DFT results

## C3Si7 (I-4m2)
PET-OMat-S (machine-learned potential) results
frequency of the lowest Γ-point optical mode (negative values denote imaginary frequencies): -568.2 cm^-1